Task: estimate the r2SCAN meta-GGA result for one impact of a neutral 25 eV F atom on pristine Si(100) in the p(2×2) asymmetric-dimer structure (normal incidence, impact parameter 1.79 Å to a topmost Si and 0.84 Å to a second Si 1.4 Å below the top, T = 0 K) (remark: not checked against measurements; not converged with the k-mesh; one trajectory, not a mean).
Answer: long-term energy change, relaxed F-bearing slab and sputtered species at rest, relative to the intact slab plus the free F projectile -1.59 eV

Task: estimate the r2SCAN+rVV10 on r2SCAN geometries result for one impact of a neutral 5 eV H atom on bare monoclinic HfO2(-111) (incident along the normal, on a line that passes 0.80 Å from O 1.2 Å below the top and 1.59 Å from Hf 1.2 Å below the top, slab at 0 K) (remark: not checked against measurements; one trajectory, not a mean; too near zero to tell its sign).
Answer: long-term energy change, relaxed H-bearing slab and sputtered species at rest, relative to the intact slab plus the free H projectile 0.14 eV

Task: estimate the RPBE on r2SCAN geometries result for one impact of a neutral 25 eV He atom on pristine W(100) (at normal incidence, lateral offsets 1.86 Å and 1.99 Å from two W atoms at the top, surface at 0 K) (remark: not checked against measurements; one trajectory, not a mean).
Answer: long-term energy change, relaxed He-bearing slab and sputtered species at rest, relative to the intact slab plus the free He projectile 6.48 eV

Task: estimate the r2SCAN+rVV10 on r2SCAN geometries result for one impact of a neutral 25 eV Ar atom on α-cristobalite SiO2(101) surface carrying 4.9 OCH3 per nm² (perpendicular incidence, aimed 0.1 Å off the highest Si atom, path 1.24 Å from H (1.9 Å above the top) and 1.33 Å from C (0.8 Å above the top), substrate at 0 K) (remark: not checked against measurements; one trajectory, not a mean).
Answer: permanent energy change of the relaxed substrate and any sputtered or scattered species at rest, referenced to the unbombarded substrate and free projectile 0.29 eV